Computed values

Formula & Symmetry & Case & Method & Remark & Result \\
\hline
H/Si(001)-(2×1) & - & reaction H* + H* → H2(g) (recombinative desorption) at facing atoms of two dimer rows (Si-H and Si-H), 2.36 nm² slab cell & rev-vdW-DF2//r2SCAN+rVV10 & not checked against measurements & net reaction energy to the desorbed, separated products 2.30 eV; reaction energy to the adsorbed products, before desorption 2.24 eV; desorption energy of the gaseous product 0.06 eV \\
SiO2 on Si(001) under 1.5% biaxial tension & - & Si dangling bond (backed by two Si and one O) (charge +1; 1.0 Å into the Si from the interface; nearest its centre are Si at 0.0 Å, O at 1.6 Å and Si at 2.3 Å) in a stack & PBEsol on HSE06 geometries & atoms' shifts narrowly missed their lab check; one small model of the interface & defect-induced initial-state Si 2p CLS of a single atom at 3.5 Å from the centre of the defect 0.46 eV; defect-induced initial-state Si 2p CLS of a single atom at 3.6 Å from the centre of the defect 0.52 eV; defect-induced initial-state Si 2p CLS of a single atom at 3.8 Å from the centre of the defect 0.35 eV; defect-induced initial-state Si 2p binding-energy shift for one atom 3.9 Å from the defect center (lower-valued of 2 site types at that distance) 0.33 eV; average initial-state Si 2p BE shift due to the defect for the 2 atoms in the higher-valued of 2 groups 3.9 Å from its center 0.42 eV; initial-state contribution to the defect-induced O 1s binding-energy shift ΔEB, averaged over 2 atoms 3.9 Å from the defect center (algebraically lower of 2 distinct shifts at that distance) 0.34 eV \\
amorphous InGaZnO4 of low density (4.75 g/cm³) & - & Zn atom (bonded to 4 O; to 3 O without the defect; 3.87 Å from the defect) at an O vacancy (charge +2; the missing O was bonded to 3 In; nearest metals In at 2.3 Å, In at 2.5 Å, In at 2.7 Å, Ga at 3.2 Å and Ga at 3.6 Å) & HSE06 on r2SCAN geometries & such values missed their lab check; a learned potential made the glass & ⁶⁷Zn NMR quadrupolar coupling parameter C_Q -30.4 MHz \\
AuCd3 & P63cm & r2SCAN lattice parameters and atomic positions & r2SCAN + spin-orbit coupling & - & areal ballistic conductance for transport normal to the (0001) plane 0.390 ×10¹⁵ S/m²; areal ballistic conductance for transport normal to the (10-10) plane 0.448 ×10¹⁵ S/m²; areal ballistic conductance for transport normal to the (11-20) plane 0.460 ×10¹⁵ S/m²; areal ballistic conductance for transport normal to the (10-11) plane 0.448 ×10¹⁵ S/m² \\
gas-phase dissociation WCl5(PMe3)⁺ → WCl4(PMe3) + Cl⁺ & - & - & ωB97M-V//ωB97X-D3(BJ) & not checked against measurements; far from the other functionals & dissociation energy at 0 K 7.56 eV \\
interstitial H in amorphous Ga-Zn oxide (Ga:Zn = 1:5) & - & 150-atom sample no. 6 & r²SCAN & a learned potential made the glass; not checked against measurements; the RPA puts such levels lower in energy; corrected for the glass's own relaxation & (+1/-1) CTL below the CBM (minimum-energy site for each charge, hydridic H only at -1) -1.00 eV; +1/-1 transition level depth below the conduction band edge, from the global-minimum site of each charge state -0.87 eV \\
surface reaction WO2Br2_ads → WO2Br_ads + Br_ads on single-crystal W(110) & - & - & rev-vdW-DF2 & this method missed its lab check; a bond is so stretched that an adsorbate may be little more than its pieces & activation energy from the adsorbed reactant 0.36 eV \\
gaseous AsEt & - & name: ethylarsenic & ωB97M-V//ωB97X-D3(BJ) & not checked against measurements & vertical ionization potential 8.43 eV; VEA 0.73 eV; electron affinity E(optimized neutral) − E(optimized anion) 0.80 eV; anion vertical detachment energy 0.79 eV \\
Al(CH3CH(CH2)CH3)2(CH2CHCH2) adsorbed on Al/Ir-terminated IrAl(110) & - & - & rev-vdW-DF2 & this method missed its lab check; a pose with a barely broken bond is lower; some starts fell apart, so it may be short-lived & E_ads (negative if bound) -2.84 eV; formation energy with Al(s), CH4(g) and H2(g) as reference states 5.64 eV \\
cassiterite (tin dioxide) & - & Ni at an interstitial site, each chemical potential set to the energy per atom of the pure element & rev-vdW-DF2 with HSE06 band edges & a lower state may be missing; not checked against measurements & defect formation energy with EF halfway between the VBM and CBM 0.17 eV; favored charge state for the Fermi level at the gap center 2 e \\
removal of one neutral hydrogen atom from RhH(CO)4⁺ in vacuum to leave Rh(CO)4⁺ & - & - & ωB97M-V//ωB97X-D3(BJ) & not checked against measurements & dissociation energy at 0 K 1.40 eV \\
reaction RuO(dmbd)* → Ru(dmbd)* + O* on Ru(10-15) & - & dmbd: 2,3-dimethylbutadiene & optB88-vdW//rev-vdW-DF2 & the same calculation in rev-vdW-DF2 missed its lab check; the barrier may be too low, as DFT didn't follow the whole path & activation energy from the adsorbed reactant 0.36 eV \\
bare Cu(100) & - & inhibitor layer of aniline (bound by aniline → C6H6N* + ½ H2), 1.01 nm² cell & rev-vdW-DF2//r2SCAN+rVV10 & r2SCAN+rVV10 missed its lab check on layers' densities and losses & reaction energy per newly adsorbed molecule as the surface density rises from 0 to 1 molecules/nm² -0.50 eV; reaction energy per newly adsorbed molecule as the surface density rises from 1 to 2 molecules/nm² -0.43 eV; reaction energy per newly adsorbed molecule as the surface density rises from 2 to 3 molecules/nm² -0.54 eV; reaction energy per newly adsorbed molecule as the surface density rises from 3 to 3.9 molecules/nm² -0.55 eV; reaction energy per newly adsorbed molecule as the surface density rises from 3.9 to 4.9 molecules/nm² 0.59 eV \\
anatase TiO2(101) with 2.6 HBr per nm² adsorbed on the clean surface & - & lateral cell area of 1.16 nm² & r2SCAN+rVV10 & from a provisional projection & mean ICOHP of the intact O–Ti back bonds before modification, for surface O bonded to 1 H of the added atoms -5.92 eV; mean ICOHP per intact O–Ti back bond in the modified surface, surface O carrying 1 added H -3.80 eV \\
inward diffusion of C at the stepped Mo(321) surface & - & 1.8 C atoms/nm², from its most stable site up to 2.15 Å deep to that 2.15 to 4.3 Å deep & r2SCAN+rVV10 + harmonic transition-state theory on rescaled rev-vdW-DF2 geometries and vibrations & - & decimal logarithm of the rate constant k in reciprocal seconds at 200 °C -8.8; decimal logarithm of the rate constant k in reciprocal seconds at 300 °C -5.0; decimal logarithm of the rate constant k in reciprocal seconds at 400 °C -2.3 \\
the gas-phase reaction [InMe2(OMe)]2 → 2 InMe2(OMe) & - & - & a collision-limit estimate on ωB97M(2)//PBE0-D3(BJ) & not checked against measurements & upper bound on log10(k∞/s⁻¹) at 200 °C -3.2; upper bound on log10(k∞/s⁻¹) at 300 °C 0.8; upper bound on log10(k∞/s⁻¹) at 400 °C 3.6 \\
SiO2 on fully strained Si0.75Ge0.25(110) (a∥ = a_Si) & - & Si dangling bond (backed by three Si, a centre of the Pb family) near the interface, 0.9 Å into the Si0.75Ge0.25 from interface 1, total charge 0, reaction: Si• + H2O → Si-OH + H & r2SCAN + harmonic transition-state theory & one path at one site in one model; the bonds that change differ from those named; the released atom ends up bonded, not free; only H's modes are counted; no tunnelling; not checked against measurements & kinetic isotope effect on the reverse rate constant, kH/kD, at 125 °C 2.8; kinetic isotope effect on the reverse rate constant, kH/kD, at 400 °C 1.9 \\
gaseous SrCp⁻ & - & anion of: (cyclopentadienyl)strontium & ωB97M-V//ωB97X-D3(BJ) & - & spin degeneracy of the electronic ground state 1 \\
reaction cyclo[CH(O)CHCHCHCH]* → (Cp)* + O* on Rh(111) precovered with 9.9 O per nm² & - & simulation cell of 1.01 nm² in the surface plane & r2SCAN+rVV10//rev-vdW-DF2 & not checked against measurements; the layer rearranges into a higher form than its reference, and a lower one may exist; the search may have missed a lower arrangement of the layer; the slab's lower magnetic state isn't used & reaction energy E_rxn, non-interacting separate adsorbates -0.42 eV \\
clean Si0.75Ge0.25(001)-(2×1) strained to Si (−1.0%) & - & reaction SiH2Cl2(g) → SiHCl2* + H* (dissociative adsorption) at the two atoms of one dimer (bare Si and bare Si), 2.36 nm² slab cell & RPBE//r2SCAN+rVV10 & r2SCAN+rVV10 missed its lab check on barriers; one random arrangement of the alloy & Ea from the adsorbed state 0.32 eV; apparent activation energy (TS relative to the separated reactants) 0.59 eV; reverse activation barrier Ea(rev) 2.09 eV; Ea,overall (largest energy increase from any state to a later one) 0.59 eV \\
reaction Ti(CH3CH(CH3)O)4(g) + 2 SiCl4(g) + 2 H2(g) → TiSi2(s) + 4 CH3C(CH3)O(g) + 8 HCl(g) & - & - & ωB97M(2) with measured sublimation enthalpies and rev-vdW-DF2's formation energy of the solid & the same calculation in ωB97M-V missed its lab check & ΔrH(298 K) 10.65 eV \\
anatase TiO2 with 1 Gd for Ti and 1 interstitial H in 8 formula units & - & lowest arrangement found, stress-free & LDA & the same calculation in r2SCAN+rVV10 missed its lab check; these methods wrongly put other TiO2 phases below rutile & total energy with respect to the rutile phase -35.4 meV per formula unit \\
polar o-Hf0.5Zr0.5O2 with 6.25% of the cations replaced by Y and 1.56% of the O sites left vacant as compensation & - & Hf15Zr15Y2O63 SQS supercell, one configuration, matched to the polar phase's (111) plane at +3% biaxial strain, own lowest-energy orientation & LDA & not checked against measurements & total energy relative to the ferroelectric orthorhombic (Pca2_1) film 0.0 meV per formula unit \\
gaseous OsF4⁻ & - & anion of: osmium tetrafluoride & ωB97M-V//ωB97X-D3(BJ) & - & spin degeneracy of the electronic ground state 4 \\